compound & symmetry & theory & remark & result \\
\hline
ScInO & R-3m & r²SCAN & - & formation energy -2.2 eV per atom \\
TiSb$_{2}$O$_{6}$F$_{2}$ & P-3 & HSE06+D3 & - & density 4.066 g/cm³; mean distance to the nearest neighbour 1.866 Å; lattice constant a 5.377 Å; lattice constant c 6.938 Å; mean distance from the Sb site to its 4 nearest neighbours 1.859 Å \\
Ba$_{2}$MgAl$_{2}$O$_{6}$ & R-3m & PBEsol+D3(BJ) & - & mean electronic relative permittivity 3.822; long-wavelength refractive index (mean over directions) 1.955; birefringence (extraordinary less ordinary index) 0.022 \\
BTeF & Amm2 & PET-MAD-S 1.6+D3(BJ) (machine-learned potential) & - & bulk modulus 16 GPa \\
BaAu$_{3}$ & R-3m & r2SCAN+SOC & - & volume 26 Å³ per atom \\
PdAuAgIn & I-4m2 & PBEsol & without LO-TO splitting & highest zone-center phonon frequency 169 cm⁻¹ \\
GdFe$_{2}$ & F-43m & HSE06 & doubtful; without LO-TO splitting & highest zone-center phonon frequency 266 cm⁻¹ \\
Al3Ge & Pm-3m & PET-OMAD-S (machine-learned potential) & without LO-TO splitting & highest zone-center phonon frequency 271 cm⁻¹ \\